DFT (r2SCAN) predicts that the 96 O atoms in a-InGaZnO4 (low density, 5.53 g/cc) (quenched, defect-free, sample ID 3) (remark: not checked against measurements; a learned potential made the glass) has a mean initial-state ΔEB(O 1s) for the 4 sites with 2 In + 1 Zn coordination (zero at the mean of all O sites) of -0.39 eV, a mean initial-state ΔEB(O 1s) for the 4 sites with 2 In + 2 Zn coordination (zero at the mean of all O sites) of 0.04 eV, an initial-state O 1s core-level shift (CLS) from the mean binding energy of all O sites, averaged over the 6 with 3 In nearest neighbours of -0.31 eV, a mean initial-state ΔEB(O 1s) for the 7 sites with 3 In + 1 Ga coordination (zero at the mean of all O sites) of 0.13 eV, a mean initial-state ΔEB(O 1s) for the 5 sites with 3 In + 1 Zn coordination (zero at the mean of all O sites) of 0.10 eV and a mean initial-state ΔEB(O 1s) for the 11 sites with 1 In + 2 Ga coordination (zero at the mean of all O sites) of 0.14 eV. DFT (r2SCAN) predicts that the 13 O atoms (those within 4 Å of the defect) at an O vacancy (charge 0; the missing O was bonded to 3 In; nearest metals In at 1.5 Å, In at 1.8 Å, In at 3.0 Å, In at 3.6 Å and In at 3.7 Å) in am-In2O3 (remark: not checked against measurements; a learned potential made the glass) has a site-averaged initial-state O 1s CLBE shift relative to the same sites without the defect of -0.07 eV.